| formula | space group | theory | net moment [μB per atom] |
|---|---|---|---|
| Mo₃Cr | Fm-3m, no. 225 | r2SCAN meta-GGA | 0.08 |
| V₂Zn₃ | I4/mmm, no. 139 | r2SCAN meta-GGA | 0.00 |
| Mn₂Pd₉As | P4/mmm, no. 123 | r2SCAN meta-GGA | 0.83 |
| SrNpO₂(SeO₃)₂ | P-1, no. 2 | r2SCAN meta-GGA | 0.00 |